{"compound": "bare Pd(111) slab", "system": "surface Pd atom (bonded to 9 Pd, and to 2 C of the adsorbate; 0.2 Å above the adsorbate-free surface's top heavy atom) beside intact adsorbed hexafluoroacetylacetone (enol), coverage 0.95 per nm²", "method": "r²SCAN ΔSCF on r²SCAN+rVV10 geometries", "remark": "its lab check passed, but had no case like this", "core-level Pd 3d5/2 binding energy (from the Fermi level, calibrated to one measured line) [eV]": 335.93, "core-level Pd 3d5/2 binding-energy shift (relative to the substrate's own line) [eV]": 0.84, "initial-state part of the Pd 3d5/2 shift (relative to the substrate's own line) [eV]": 0.46, "final-state (screening) part of the Pd 3d5/2 shift (relative to the substrate's own line) [eV]": 0.38}